We ran optB88-vdW on rev-vdW-DF2 geometries on an ordered monolayer of the amine C12H27N (R-NH2 → RNH2*, R = dodecyl) on adsorbate-free Co(0001) surface (4.76 molecules/nm², 1 per cell) (remark: not checked against measurements; uncertain by about 0.2 μB) and found that its change in spin moment of the ferromagnetic slab upon adsorption is -0.3 μB per molecule.